{"compound": "La2Pt4GaAs3", "space_group": "P-4m2", "method": "DFT-r2SCAN", "ρλ figure of merit along the worst transport axis [×10⁻¹⁶ Ω m²]": 26.3}